DFT results

Formula & Functional & Remark & Energy of adsorption from the free atom (negative for stable adsorption) [eV] \\
\hline
one Cl adatom on a bare (010)-oriented NiSi surface (Pnma cell with its shortest axis along b) & RPBE & not checked against measurements; probably depends on the cell's size; the thin slab distorts; the surface is metastable, as it has a lower form & -3.340 \\